Relaxed structures from a DFT study of the reaction Ni(CH2CHCH2)2* → Ni(CH2CHCH2)(CH2CCH2)* + H* on Ni-terminated δ-Ni2Si(100) (axes b < a < c) precovered with 5.7 Cl per nm²

They can include metastable forms and reference structures, such as a clean host or a free molecule. Learned potentials proposed many of the starting structures, and made any amorphous part.

A slab (Cl6Ni48Si24), relaxed in rev-vdW-DF2 with the first 32 atoms held:
78
Lattice="10.2355 0 0 -0.551 10.2207 0 0 0 25" pbc="T T F"
Ni 0.311 1.679 6
Ni 7.85 4.234 6
Ni 5.154 6.789 6
Ni 2.457 9.344 6
Ni 4.737 0.949 6.646
Ni 2.041 3.504 6.646
Ni 9.58 6.059 6.646
Ni 6.883 8.614 6.646
Si 9.008 0.055 6.872
Si 6.311 2.61 6.872
Si 3.615 5.165 6.872
Si 0.918 7.72 6.872
Si 2.542 1.332 7.232
Si -0.155 3.887 7.232
Si 7.384 6.443 7.232
Si 4.687 8.998 7.232
Ni 8.507 2.226 7.459
Ni 5.81 4.782 7.459
Ni 3.114 7.337 7.459
Ni 0.417 9.892 7.459
Ni 6.777 0.401 8.104
Ni 4.081 2.956 8.104
Ni 1.384 5.511 8.104
Ni 8.923 8.067 8.104
Ni 0.762 2.154 8.508
Ni 8.3 4.709 8.508
Ni 5.604 7.264 8.508
Ni 2.907 9.819 8.508
Ni 9.268 0.329 9.154
Ni 6.571 2.884 9.154
Ni 3.874 5.439 9.154
Ni 1.178 7.994 9.154
Si 4.995 1.21 9.332
Si 2.288 3.775 9.328
Si 9.834 6.323 9.319
Si 7.132 8.882 9.322
Si 8.75 2.493 9.778
Si 6.05 5.031 9.773
Si 3.363 7.588 9.777
Si 0.655 10.146 9.767
Ni 2.785 1.591 9.896
Ni 7.634 6.705 9.905
Ni 4.926 9.245 9.946
Ni 0.082 4.144 9.954
Ni 7.218 0.857 10.52
Ni 4.505 3.401 10.549
Ni 1.805 5.966 10.567
Ni 9.366 8.544 10.596
Ni 0.363 1.679 11.022
Ni 7.868 4.314 11.044
Ni 5.228 6.802 11.039
Ni 2.449 9.389 11.012
Ni 4.684 0.898 11.582
Ni 1.987 3.475 11.58
Ni 9.534 6.081 11.571
Ni 6.911 8.543 11.575
Si 8.972 0.012 12.021
Si 6.247 2.527 12.014
Si 3.541 5.102 11.993
Si 0.889 7.689 11.989
Si 2.53 1.332 12.228
Ni 8.479 2.21 12.232
Ni 3.116 7.32 12.239
Si -0.147 3.96 12.339
Si 7.35 6.391 12.303
Si 4.757 9.005 12.331
Ni 5.759 4.728 12.368
Ni 0.425 9.891 12.465
Ni 6.806 0.4 12.835
Ni 4.056 2.934 12.979
Ni 1.395 5.563 12.966
Ni 8.981 8.116 13.081
Cl 9.296 3.077 14.198
Cl 3.942 8.189 14.222
Cl 5.183 4.111 14.505
Cl 7.769 6.759 14.458
Cl -0.082 9.422 14.584
Cl 1.329 5.651 15.065
